GeCSi3 (space group Cm, no. 8)
functional: GGA-PBE
remark: doubtful: the cell and its end members may not have kept one structure
enthalpy of mixing ΔH_mix from the Cm end members Ge2Si3 and C2Si3: -24.43 meV atom⁻¹